Simulation summary

ZrCu2P2 [P-3m1] | HSE06 | calculated bandgap energy 0.00 eV
3R-WS2 [R3m] | DD-RSH-CAM | calculated bandgap energy 1.61 eV [expt.: optical gap 2.07 eV (3R)]